* Al<sub>2</sub>Cr<sub>2</sub>V<sub>3</sub> (R-3m): GGA-PBEsol lowest optical phonon at the zone centre (negative if imaginary) 170.9 cm⁻¹
* Sr4HgPb2 (R-3m): PET-MAD-S 1.6 (machine-learned potential) elastic constant C44 20.78 GPa, Poisson's ratio (Hill average) 0.200, longitudinal speed of sound in a polycrystal 2.989 km/s, transverse speed of sound in a polycrystal 1.831 km/s, elastic Debye temperature 179.4 K
* VNbCdO<sub>6</sub> (Amm2): SCAN (remark: doubtful) hole mass (harmonic mean over directions) 2.194 m_e
* CuNi<sub>5</sub> (110) (P4/mmm), film thickness 6.9 Å: SevenNet-0 (machine-learned potential) surface energy 1.78 J/m2